Computed values

compound; symmetry; method; remark; net magnetic moment [μB/atom]
LuAl3C3; P6_3/mmc; HSE06; -; 0.0
TmPtGa; Pnma; r2SCAN; 4f moments left out; 0.0
PrCuGa2; Cmmm; r2SCAN; 4f moments left out; 0.0
wolframite-type iron vanadate; P2/c; HSE06; -; 0.0
Ga3AsSe3; Cm; r2SCAN+rVV10; -; 0.0
AgCdAlTe3; Cm; HSE06+D3; -; 0.0
Ba4RuO6; R-3c; r2SCAN; -; 0.0
LaPd6Te2; I4mm; r2SCAN; -; 0.0
CuInSeS; I2_12_12_1; r2SCAN+rVV10; -; 0.0
Zr7Pd16Ga8Sn; Fm-3m; PBEsol; -; 0.0
Ca2V3O8; C2/m; r2SCAN+rVV10; the magnetic order is undecided; 0.2
RbK2CrO4; Fmm2; r2SCAN+U; the magnetic order is undecided; 0.0